GeN8Si3Sn2 in Pm | optB86b-vdW (remark: doubtful: it includes the strain energy of another functional's geometry) | E_mix (ref. SnGe2N4 and SnSi2N4, both Pm) -13.84 meV per atom